| crystal | space group | case | functional | result |
|---|---|---|---|---|
| monoclinic hafnium dioxide | P21/c, No. 14 | Ti–Lu defect pair (Ti_Hf–Lu_Hf), charge +2, spin 3/2, about C1 symmetry, nucleus: Hf with 7 O at 2.03 to 2.29 Å, 2.29 Å from the atom with the most spin | HSE06 hybrid DFT | Voronoi spin population of the atom -0.021 electrons; s contribution to the site's PAW-sphere spin magnetisation -0.001 electrons; p-orbital spin population in the atom's PAW sphere -0.002 electrons; integrated d spin density inside the atomic PAW sphere -0.021 electrons |
| 4H-SiC | P63mc | Ca on Si's site, 4H polytype, charge -1, spin 1/2, on the quasi-cubic site of Si, about Cs symmetry, nucleus: Si with 4 C at 1.87 to 1.89 Å, 3.21 Å from the atom with the most spin | DD-PBE0 on HSE06 geometries | Voronoi spin population of the atom 0.001 electrons |